{"formula": "LiNbS₃", "sg": "R3c, no. 161", "xc": "r2SCAN", "remark": "doubtful", "mean electronic relative permittivity": 11.84, "long-wavelength refractive index (mean over directions)": 3.441}
{"formula": "RbKAuAs", "sg": "P2₁/m, no. 11", "case": "biaxial ε_∥ = -2.25%, (010) plane", "xc": "PBEsol", "remark": "doubtful", "mean electronic relative permittivity": 7.186, "long-wavelength refractive index (mean over directions)": 2.681}
{"formula": "Rb₂MgGeTe₄", "sg": "I4̄2m, no. 121", "case": "biaxial ε_∥ = +1.6%, (100) plane", "xc": "r2SCAN", "remark": "doubtful", "mean electronic relative permittivity": 5.574, "long-wavelength refractive index (mean over directions)": 2.361}
{"formula": "Mg₄SnGe₃N₈", "sg": "P1, no. 1", "xc": "r2SCAN", "mean electronic relative permittivity": 4.850, "long-wavelength refractive index (mean over directions)": 2.202}
{"formula": "LiNbO3-type ZnSnO₃", "sg": "R3c, no. 161", "case": "ε_[11̄00] = +3%, uniaxial", "xc": "PBEsol", "remark": "doubtful", "mean electronic relative permittivity": 5.053, "long-wavelength refractive index (mean over directions)": 2.248}
{"formula": "Cs₄Sn₄Br₅Cl₇", "sg": "Pm, no. 6", "xc": "r²SCAN+D3(BJ)", "mean electronic relative permittivity": 3.556, "long-wavelength refractive index (mean over directions)": 1.886}
{"formula": "ZnGeO₃", "sg": "C2/c, no. 15", "xc": "r2SCAN", "mean electronic relative permittivity": 3.726, "long-wavelength refractive index (mean over directions)": 1.930}
{"formula": "KNaTeBr₆", "sg": "P312, no. 149", "case": "ε_[112̄0] = +0.5%, uniaxial", "xc": "PBEsol", "mean electronic relative permittivity": 3.538, "long-wavelength refractive index (mean over directions)": 1.881}
{"formula": "CsZnI₃", "sg": "Cmc2₁, no. 36", "xc": "r²SCAN+D3(BJ)-ATM", "mean electronic relative permittivity": 3.378, "long-wavelength refractive index (mean over directions)": 1.838}
{"formula": "anatase (TiO₂)", "case": "+3% [001]/[100] shear strain", "lab value": "unstrained TiO2 (anatase, I41/amd): electronic permittivity = 6.25 (at 600 nm), refractive index = 2.52", "xc": "r2SCAN", "mean electronic relative permittivity": 6.016, "long-wavelength refractive index (mean over directions)": 2.453}
{"formula": "RbLi₂H₃", "sg": "I4/mmm, no. 139", "xc": "r2SCAN", "mean electronic relative permittivity": 3.144, "long-wavelength refractive index (mean over directions)": 1.773, "birefringence (extraordinary less ordinary index)": -0.037}
{"formula": "MgAl2GeO6", "sg": "R3", "case": "on the lattice of MgAl2SnO6", "xc": "AM05", "mean electronic relative permittivity": 3.558, "long-wavelength refractive index (mean over directions)": 1.886, "birefringence (extraordinary less ordinary index)": -0.035}
{"formula": "Sn₃SbO₄F₃", "sg": "R3, no. 146", "xc": "EV93", "mean electronic relative permittivity": 4.102, "long-wavelength refractive index (mean over directions)": 2.025, "birefringence (extraordinary less ordinary index)": 0.175}
{"formula": "Ba₂Ag₅BiSe₂S₄", "sg": "C2/m, no. 12", "xc": "PBEsol", "remark": "doubtful", "mean electronic relative permittivity": 9.885, "long-wavelength refractive index (mean over directions)": 3.144}
{"formula": "Rb₃ClI₂", "sg": "Immm, no. 71", "xc": "r2SCAN", "mean electronic relative permittivity": 2.534, "long-wavelength refractive index (mean over directions)": 1.592}
{"formula": "Cs₅AuS₂Se", "sg": "P4/mmm, no. 123", "xc": "HLE16", "mean electronic relative permittivity": 2.673, "long-wavelength refractive index (mean over directions)": 1.635}
{"formula": "Zn4InGaO7", "sg": "P63/mmc", "case": "-1.2% biaxial strain in the (11-20) plane", "xc": "r²SCAN+D3(BJ)", "mean electronic relative permittivity": 4.130, "long-wavelength refractive index (mean over directions)": 2.032}
{"formula": "Pb2Sb2O4BrCl", "sg": "Amm2", "xc": "AM05", "mean electronic relative permittivity": 5.829, "long-wavelength refractive index (mean over directions)": 2.414}
{"formula": "orthorhombic BaSi2", "sg": "Pnma", "case": "-1.6% biaxial strain in the (010) plane", "xc": "r2SCAN", "remark": "doubtful", "mean electronic relative permittivity": 10.71, "long-wavelength refractive index (mean over directions)": 3.273}
{"formula": "Al5As3Sb2", "sg": "R3m", "xc": "PBEsol", "remark": "doubtful", "mean electronic relative permittivity": 10.74, "long-wavelength refractive index (mean over directions)": 3.278}
{"formula": "Li₂InGaSe₄", "sg": "I4̄, no. 82", "case": "P = 3 GPa", "xc": "r²SCAN+D4", "mean electronic relative permittivity": 5.446, "long-wavelength refractive index (mean over directions)": 2.334, "birefringence (extraordinary less ordinary index)": 0.066}
{"formula": "BaBO3", "sg": "P1", "case": "at 1.5 GPa", "xc": "r²SCAN+D3(BJ)", "mean electronic relative permittivity": 2.890, "long-wavelength refractive index (mean over directions)": 1.700}
{"formula": "CsRbGeBr4", "sg": "I4mm", "case": "-1% biaxial strain in the (110) plane", "xc": "PBEsol", "remark": "doubtful", "mean electronic relative permittivity": 5.405, "long-wavelength refractive index (mean over directions)": 2.325}
{"formula": "Na₂MgZnB₂N₄", "sg": "C222, no. 21", "xc": "r2SCAN", "mean electronic relative permittivity": 3.242, "long-wavelength refractive index (mean over directions)": 1.800}